At the PET-OMAD-S (machine-learned potential) level, MoTiGe (space group Pmmn) shows a formation energy per atom of -0.5 eV/atom.
At the r²SCAN+D3(BJ) level, Ti2HfS5Se (space group P3m1) shows a formation energy per atom of -1.6 eV/atom.
According to RPA@PBEsol, SnNiFe2 (space group F-43m) (remark: doubtful: it includes the strain energy of another functional's geometry) has a formation energy per atom of -0.1 eV/atom.
According to optB88-vdW, Ga2InAg (space group Pmm2) (remark: doubtful: it includes the strain energy of another functional's geometry) has a formation energy per atom of 0.1 eV/atom.